baddeleyite (ZrO2), Sn_Zr, charge -1, spin 1/2, about C1 symmetry, nucleus: Sn with 6 O at 2.07 to 2.37 Å, part of the defect and with the most spin | PBEsol on HSE06 geometries (remark: this charge is never the stable one; the isotropic part lacks core polarization) | ¹¹⁹Sn isotropic hyperfine parameter -21472 MHz | A_dip(¹¹⁹Sn) (A∥ = A_iso + 2A_dip) -50.2 MHz
cassiterite (SnO2), F_O–Ga_Sn complex, charge +1, spin 1/2, about Cs symmetry, nucleus: Sn with 6 O at 2.05 to 2.09 Å, 4.86 Å from the atom with the most spin, mean of 2 alike | r2SCAN on HSE06 geometries (remark: the isotropic part lacks core polarization) | ¹¹⁹Sn isotropic hyperfine parameter 20.4 MHz | A_dip(¹¹⁹Sn) (A∥ = A_iso + 2A_dip) -0.42 MHz
bixbyite In2O3, N_O–Sn_In complex, charge +1, spin 1/2, on the In site with 6 O at a mean 2.18 Å, about C1 symmetry, nucleus: Sn with 5 O at 2.07 to 2.11 Å and 1 N at 2.12 Å, part of the defect, 2.12 Å from the atom with the most spin | PBEsol on HSE06 geometries (remark: the isotropic part lacks core polarization) | ¹¹⁹Sn isotropic hyperfine parameter 334 MHz | A_dip(¹¹⁹Sn) (A∥ = A_iso + 2A_dip) 5.90 MHz
monoclinic HfO2 in P21/c, Sn on Hf's site next to interstitial Li, charge 0, spin 1/2, about C1 symmetry, nucleus: Sn with 6 O at 2.05 to 2.45 Å and 1 Li at 2.40 Å, part of the defect and with the most spin | DD-PBE0 on HSE06 geometries (remark: this charge is never the stable one; the isotropic part lacks core polarization) | ¹¹⁹Sn isotropic hyperfine parameter -24141 MHz | A_dip(¹¹⁹Sn) (A∥ = A_iso + 2A_dip) -107 MHz
InGaZnO4 in P2/m, Li_Zn–Sn_Ga complex, Ga and Zn ordered in rows, charge +1, spin 1/2, about C1 symmetry, nucleus: Sn with 5 O at 1.96 to 2.08 Å, part of the defect, 4.14 Å from the atom with the most spin | r2SCAN on HSE06 geometries (remark: the isotropic part lacks core polarization) | ¹¹⁹Sn isotropic hyperfine parameter 13.6 MHz | A_dip(¹¹⁹Sn) (A∥ = A_iso + 2A_dip) -0.36 MHz
hafnon (HfSiO4), Sn_Hf, charge +1, spin 1/2, about C1 symmetry, nucleus: Sn with 7 O at 2.04 to 2.22 Å, part of the defect, 2.81 Å from the atom with the most spin | HSE06 (remark: the isotropic part lacks core polarization) | ¹¹⁹Sn isotropic hyperfine parameter 41.8 MHz | A_dip(¹¹⁹Sn) (A∥ = A_iso + 2A_dip) 2.83 MHz